Computed values

Compound & Space group & Theory & Remark & Bulk modulus K [GPa] & observed \\
\hline
NiCo$_{7}$Fe$_{8}$ & P4/mmm, No. 123 & EAM (force field) & - & 179 & - \\
rock-salt gallium arsenide & Fm$\bar{3}$m, No. 225 & PET-OMat-S (machine-learned potential) & - & 60 & GaAs (phase not stated): bulk modulus = 75.5 GPa (298 K, cubic, from single-crystal elastic constants) \\
Nb$_{5}$O$_{12}$ & C2, No. 5 & MACE-MPA-0 (machine-learned potential) & doubtful: it relaxed to a cell whose proportions differ from the given one's by over 8% & 24 & - \\
half-Heusler NiHfSi & - & PET-OMat-S (machine-learned potential) & - & 160 & - \\
Ca2TiSnO6 & P4/mmm & rigid-ion Morse (force field) & - & 167 & - \\
Ge$_{5}$Si$_{9}$ & R3m, No. 160 & PBE & - & 78 & - \\
Ni$_{2}$CoMn & Pmm2, No. 25 & PET-OMat-S (machine-learned potential) & - & 153 & - \\
ZrHf$_{7}$N$_{8}$ & P$\bar{6}$m2, No. 187 & MACE-MPA-0 (machine-learned potential) & - & 265 & - \\